First-principles data

Compound  Symmetry  Functional  Remark  Calculated band gap [eV]  experiment
LiGeSbSe3  Pmn2_1  HSE06 hybrid DFT  -  0.4  -
NaSbBr4  C2/c  HSE06 hybrid DFT  -  3.4  -
normal spinel MgAl2O4  -  r2SCAN meta-GGA  -  6.2  -
K4HfS4  P42/nmc  HSE06 hybrid DFT  -  4.3  -
Zn2Sn2SbP3  C2  DD-RSH-CAM with spin-orbit coupling  -  1.0  -
Li2MnSi4O10  P-1  HSE06 hybrid DFT  -  4.5  -
Sr-Pt-In compound SrPtIn2  Cmcm  r2SCAN+rVV10  -  0.0  -
Ca2ZnSi2O7  P-42_1m  HSE06 hybrid DFT  -  5.9  -
Y2PtSe (yttrium platinum selenide)  R-3m  optB86b-vdW  -  0.0  -
CaLu2O4 (calcium lutetium oxide)  Pnma  HSE06 hybrid DFT  -  5.3  -
Lu4N2S3  C2/m  HSE06 hybrid DFT  -  2.4  -
CaBe2N2  I4/mcm  HSE06 hybrid DFT  -  3.7  -
La7ScNb24O72 (lanthanum scandium niobium oxide)  P1  HSE06 hybrid DFT  -  3.5  -
Cu2GaBSe4  I-4  HSE06+D3  -  2.4  -
Cd16Zn7SnSe16S8  Pm  HSEsol  -  1.2  -
KNa2P3O9  P-1  HSE06 hybrid DFT  -  7.2  -
YMnW2O8 (yttrium manganese tungsten oxide)  P2/c  r2SCANh  -  0.4  -
AgGaTeSe  I2_12_12_1  DD-RSH-CAM with spin-orbit coupling  -  1.5  -
Ho2SnTe (holmium tin telluride)  I4_1/amd  HSE06 hybrid DFT  4f levels left out  0.0  -
2H-AuAlO2  -  r2SCAN meta-GGA  -  1.0  -
PbMg12Zn11Se24  Pm  HSEsol  -  1.9  -
chalcopyrite AgGaTe2  -  HSE06 with spin-orbit coupling  -  0.9  band gap 1.32 eV (chalcopyrite, 300 K)
Cd2GeSe4  I-4  HSE06 hybrid DFT  -  1.9  -
CuNi2O4 (copper nickel oxide)  C2/m  r2SCANh  -  0.5  -